DFT results

At the PBEsol+DMFT level, Ti at the Ru position in CuO$_{4}$Ru (Pnc2) (site fraction 1/4) shows a largest local d moment surviving at long times in the paramagnet of 0.469 μB and a largest equal-time local magnetic moment of any d shell of 1.806 μB.

According to PBEsol+DMFT, F substituting for N in TiZrCN (R3m) (1 in 7) has a largest local d moment surviving at long times in the paramagnet of 0.066 μB and a largest equal-time local magnetic moment of any d shell of 1.492 μB.

At the PBEsol+DMFT level, a neutral vacant O site in BaFeO$_{6}$Te (P312) (27-atom simulation cell) shows a largest local d moment surviving at long times in the paramagnet of 4.674 μB and a largest equal-time local magnetic moment of any d shell of 4.703 μB.

At the PBEsol+DMFT level, Al$_{5}$CoPd$_{4}$ (P4/mmm) shows a largest local d moment surviving at long times in the paramagnet of 0.312 μB, a largest equal-time local magnetic moment of any d shell of 1.327 μB and a quasiparticle mass renormalization of 1.338.

At the PBEsol+DMFT level, GaLa$_{3}$MnS$_{7}$ (P6$_{3}$) (remark: not the ground state) shows a largest local d moment surviving at long times in the paramagnet of 4.701 μB and a largest equal-time local magnetic moment of any d shell of 4.733 μB.

At the PBEsol+DMFT level, the neutral argon interstitial in GdMnGe2O7 (No. 67) (periodic cell with 44 atoms) shows a largest local d moment surviving at long times in the paramagnet of 3.910 μB and a largest equal-time local magnetic moment of any d shell of 3.987 μB.

At the PBEsol+DMFT level, Co$_{5}$Ir$_{4}$ (I4/mmm) shows a largest local d moment surviving at long times in the paramagnet of 0.495 μB, a largest equal-time local magnetic moment of any d shell of 1.549 μB and a quasiparticle mass renormalization of 1.583.

According to PBEsol+DMFT, Zn at the Pt position in Cu$_{2}$MnPt (P4/mmm) (site fraction 1/8) has a largest local d moment surviving at long times in the paramagnet of 3.833 μB and a largest equal-time local magnetic moment of any d shell of 3.932 μB.